Q: What does mBEEF give for NaAsS2 (space group R-3m)?
A: The mean electron effective mass is 0.27 m_e.

Task: estimate the PBEsol+D3(BJ) result for Ba3Zn2Sb4 (space group C2/m) (remark: doubtful: it includes the strain energy of another functional's geometry).
Answer: formation energy -0.7 eV/atom

Task: estimate the MGGAC result for K2NaPO4 (space group I-4) (remark: doubtful).
Answer: hole mass (harmonic mean over directions) 8.311 m_e

As measured, Fe2CoGa (L2_1, Fm-3m) has a saturation moment per atom of 1.27 μB.
Task: estimate the r2SCAN result for Fe2CoGa (space group F-43m).
Answer: net magnetic moment 1.6 μB/atom

Task: estimate the optB88-vdW result for LiHgCl3 (space group C2/m).
Answer: formation energy -1.4 eV/atom

Task: estimate the optPBE-vdW result for LiTiRuBi (space group F-43m) (remark: without LO-TO splitting).
Answer: highest zone-center phonon frequency 362 cm-1

Task: estimate the HSE06 result for MnCrB2 (space group Amm2) (fixed WCrB2 cell) (remark: doubtful: the cells may be in different spin or electronic states, so their differences needn't come from the stated change).
Answer: net magnetic moment 0.8 μB/atom

Task: estimate the rMS-RPBEl result for NiAgIn4 (space group P4/mmm).
Answer: theoretical band gap 0.0 eV

Task: estimate the HSE06 result for KHClI (space group Pm).
Answer: lowest optical phonon at the zone centre (negative if imaginary) 44.85 cm⁻¹

Q: What does HSE06+D3(BJ) give for NbOClBr2 (space group C2) (-1.6% uniaxial strain along [100])?
A: The theoretical smallest direct gap is 3.203 eV, the energy relative to the unstrained cell is 0.519 meV/atom and the uniaxial stress, positive in tension is -0.453 GPa.

Q: What does r2SCAN give for Co2AgAl (space group P3m1) (uniaxially strained by +2% along [1-100])?
A: The lattice constant a is 2.746 Å, the lattice constant c is 8.394 Å, the density is 7.761 g/cm³, the mean distance to the nearest neighbour is 2.509 Å, the shortest distance from Ag to its first shell of neighbours is 2.690 Å and the longest distance from Ag to its first shell of neighbours is 2.798 Å.

Task: estimate the r2SCAN result for Au6LiAg (space group Cmmm).
Answer: mean distance from Li to its 12 nearest neighbours 2.878 Å